Calculations on the uranium cobalt boride UCo$_3$B$_2$ (space group P6/mmm) with r²SCAN yield a shear elastic modulus of 135 GPa, a modulus of elasticity of 342 GPa, a Poisson ratio of 0.26, a crystal density of 11.3 g/cc, a hydrostatic bulk modulus of 241 GPa and a universal anisotropy factor A$_U$ of 0.10.
Calculations on Be4H7Cl (space group Pmn21) with r2SCAN shifted to the HSE06 gap yield a direct absorption onset at α = 1 μm⁻¹ of 7.24 eV, a calculated absorption threshold measured from the band-gap energy of 0.12 eV, a direct absorption onset at α = 10 μm⁻¹ of 7.53 eV, a coefficient of direct absorption for 589 nm light of 0.00 per μm and an ideal solar cell efficiency for a 0.5 μm thick absorber with direct absorption only of 0.0 %.
Calculations on the strontium palladium copper antimonide Sr$_2$Pd$_4$CuSb$_3$ (space group P$\bar{4}$m2) with r²SCAN yield a resistivity–mean free path product along the worst axis of 26.0 ×10⁻¹⁶ Ω m².
Calculations on the La-Rh-Pd-Sn compound La$_2$Rh$_3$PdSn$_2$ (space group P3m1) with r²SCAN yield an interband part of Im ε(ω) at a photon energy of 0.5 eV of 76, an interband part of Im ε(ω) at a photon energy of 0.75 eV of 29, an interband part of Im ε(ω) at a photon energy of 1 eV of 20, an interband part of Im ε(ω) at a photon energy of 1.25 eV of 17, an interband part of Im ε(ω) at a photon energy of 1.5 eV of 16 and an interband part of Im ε(ω) at a photon energy of 2 eV of 15.